Calculated properties

At the vdW-DF-cx level, KRuF6 (potassium ruthenium fluoride) [#148] (remark: doubtful) shows an effective mass of electrons of 5.21 mₑ.
At the DFT-PBEsol level, SrGa2As2 (strontium gallium arsenide) [#194] shows a B0 of 57 GPa.
At the DFT-PBEsol level, Mg3SnSe2Te2 [R3m] (-1.2% biaxial strain in the (11-20) plane) shows a volume per atom of 24 Å³/atom.
According to PBEsol+DMFT, intermetallic MnPt2Co [#139] (remark: not the ground state) has a computed bandgap of 0.0 eV.